Computed values

We ran r2SCAN on CdTi(BO3)2 [R-3] and found that its net magnetization is 0.00 μB/atom.

When Ag3SeBr [P21/m] is calculated with r²SCAN+rVV10, the net magnetization is 0.00 μB/atom.

We ran r2SCAN on Ca2NiN2 [I4/mmm] and found that its net magnetization is 0.00 μB/atom.

We ran optB86b-vdW on InTeCl [Pnnm] and found that its net magnetization is 0.00 μB/atom.

We ran r²SCAN+rVV10 on CsGeBrCl2 [P31] and found that its net magnetization is 0.00 μB/atom.

When half-Heusler LiGaSn [F-43m] is calculated with r2SCAN, the net magnetization is 0.00 μB/atom.

We ran r2SCAN on Yb$_{2}$RhH$_{6}$ [Fm$\bar{3}$m, No. 225] and found that its net magnetization is 0.00 μB/atom.

When Ca2ScAsO6 [R-3] is calculated with r2SCAN, the net magnetization is 0.00 μB/atom.